Compound & Functional & Heat of formation [eV/atom] & lab value \\
\hline
L12 Ni3Si & r2SCANh & -0.43 & formation enthalpy = -35.5 kcal/mol (β', cubic) \\